ScAl5N6 (P31m)
functional: HSE06
unit cell dimension a: 5.513 angstrom
unit-cell edge length c: 4.988 angstrom

LaPdTl (P31m, trigonal)
functional: r²SCAN
unit cell dimension a: 7.995 angstrom
unit-cell edge length c: 4.001 angstrom

Si2Ti (P3212, trigonal), Si-site Sn (SnSi), site fraction 1/18
functional: r²SCAN
unit cell dimension a: 4.751 angstrom
unit-cell edge length c: 6.613 angstrom
mean distance between the dopant and its 10 nearest neighbours: 2.763 angstrom
volume change per atom: 2.780 %

CdAl4As4S (R3m)
functional: r²SCAN
unit cell dimension a: 8.059 angstrom
unit-cell edge length c: 49.65 angstrom

Mg2Cd2ZnTe5 (I-4m2), In substituting for Cd, 10% In
functional: r²SCAN
unit cell dimension a: 4.551 angstrom
unit-cell edge length c: 32.42 angstrom
mean distance between the dopant and its 4 nearest neighbours: 2.946 angstrom
volume change per atom: 0.813 %

Ga4NP2Sb (Pmm2, orthorhombic)
functional: r²SCAN
unit cell dimension a: 3.803 angstrom
length of lattice vector b: 3.831 angstrom
unit-cell edge length c: 10.72 angstrom

Al4NiPtRu2 (P4/mmm, tetragonal)
functional: r²SCAN
unit cell dimension a: 3.014 angstrom
unit-cell edge length c: 11.58 angstrom

Pt4Sr3Zn4 (I-43m, cubic), Sr-site Ba (BaSr), Ba doping level: 8.33%
functional: r²SCAN
unit cell dimension a: 7.813 angstrom
mean distance between the dopant and its 8 nearest neighbours: 3.297 angstrom
volume change per atom: 0.606 %